{"compound": "Hf₂Zr₂Al₃", "space_group": "P6/mmm, #191", "method": "N12", "computed band gap [eV]": 0.00}
{"compound": "C₈H₆Se₂", "space_group": "P2₁/c, #14", "system": "P = 4 GPa", "method": "rVV10", "computed band gap [eV]": 1.93}
{"compound": "arsenic trifluoride", "space_group": "Ama2, #40", "method": "rev-vdW-DF2", "computed band gap [eV]": 5.23}
{"compound": "PdO₂F₂", "space_group": "P-1, #2", "system": "ε_biax = +2.4% in the (100) plane, all other strains zero", "method": "HSE06+D3(BJ)", "computed band gap [eV]": 2.10}
{"compound": "Ga7P6Sb", "space_group": "R3m", "system": "on the lattice of In7P6Sb", "method": "mBEEF", "computed band gap [eV]": 0.00}
{"compound": "CaAg₂SnSe₄", "space_group": "I-42m, #121", "method": "DD-RSH-CAM", "computed band gap [eV]": 1.82}
{"compound": "C₂N₂Se", "space_group": "Cmce, #64", "method": "HSE06+D3(BJ)", "computed band gap [eV]": 4.90}
{"compound": "In₂CS", "space_group": "I-42d, #122", "method": "DFT (LDA)", "computed band gap [eV]": 0.84}
{"compound": "orthorhombic barium disilicide", "space_group": "Pnma, #62", "measured": "band gap = 1.3 eV (orthorhombic, BaSi2 type, 300 K, indirect; one of two listed values)", "method": "hybrid DFT (HSE06)", "computed band gap [eV]": 1.36}
{"compound": "RhAsS", "space_group": "Pmn2₁, #31", "measured": "RhAsS (phase not stated): band gap = 1.2 eV", "method": "DFT (PBEsol)", "remark": "doubtful: the gap is so narrow that the bands may be crossed or inverted", "computed band gap [eV]": 0.10}
{"compound": "RbSbF₄", "space_group": "C2, #5", "method": "mTASK", "computed band gap [eV]": 6.20}
{"compound": "Ga₃Al₃N₄As₂", "space_group": "P3m1, #156", "system": "at the lattice parameters of Ga₃Al₃N₄P₂", "method": "hybrid DFT (HSE06)", "computed band gap [eV]": 0.00}
{"compound": "Li₃MoO₃H₃", "space_group": "R3, #146", "method": "DD-RSH-CAM", "computed band gap [eV]": 5.32}
{"compound": "Ca₆Mg₂CN", "space_group": "P4/mmm, #123", "method": "optPBE-vdW", "computed band gap [eV]": 0.00}
{"compound": "Hf₂FeN", "space_group": "R3m, #160", "method": "hybrid DFT (HSE06)", "computed band gap [eV]": 0.00}
{"compound": "Mn₄CoRh₇Al₄", "space_group": "P-43m, #215", "system": "at the lattice parameters of Mn₄CoCu₇Al₄", "method": "DFT (PBEsol)", "computed band gap [eV]": 0.00}
{"compound": "ZnAl₂B₆", "space_group": "P6₃/mmc, #194", "method": "DFT (PBEsol)", "computed band gap [eV]": 0.00}
{"compound": "Cd3HgSe4", "space_group": "R3m", "method": "hybrid DFT (HSE06)", "computed band gap [eV]": 0.87}
{"compound": "NbSTe", "space_group": "Cm, #8", "method": "hybrid DFT (HSE06)", "computed band gap [eV]": 0.00}
{"compound": "ZrS₂Br₂", "space_group": "C2/m, #12", "method": "CAM-B3LYP", "computed band gap [eV]": 5.32}
{"compound": "Ir₇Hg", "space_group": "Fm-3m, #225", "system": "(111) in-plane biaxial strain of -1.5%", "method": "DFT (PBEsol)", "computed band gap [eV]": 0.00}
{"compound": "LaTaN₂O", "space_group": "Fmmm, #69", "system": "ε_biax = +1.5% in the (100) plane, all other strains zero", "measured": "unstrained LaTaN2O (perovskite): optical gap = 2.0 eV (powder, 298 K, diffuse reflectance onset)", "method": "hybrid DFT (HSE06)", "computed band gap [eV]": 1.59}
{"compound": "Zr₄Rh₄SbAs₃", "space_group": "P-43m, #215", "system": "-0.75% [001] uniaxial strain", "method": "hybrid DFT (HSE06)", "computed band gap [eV]": 1.58}
{"compound": "BaCuSO6", "space_group": "P312", "method": "PBEsol+DMFT", "computed band gap [eV]": 0.00}